{"compound": "oP10-CrB4", "method": "r2SCAN", "net magnetic moment μ [μB per atom]": 0.00}
{"compound": "Cr3O8 (chromium oxide)", "space_group": "P-3, No. 147", "method": "r²SCAN+U", "theoretical density [g/cc]": 3.09, "decomposition energy (negative if stable) [meV per atom]": 78}
{"compound": "Li2LuYO4", "space_group": "I-4m2", "method": "r2SCAN", "enthalpy of formation [eV per atom]": -3.16}
{"compound": "Ca2Mn3Nb2O12 (calcium manganese niobium oxide)", "space_group": "R3, No. 146", "method": "r2SCAN", "remark": "the magnetic order is undecided", "site magnetic moment (max.) [μ_B]": 4.04, "spontaneous magnetization [T]": 0.05, "energy of the lowest non-ferromagnetic order relative to the ferromagnetic state [meV per magnetic atom]": -29}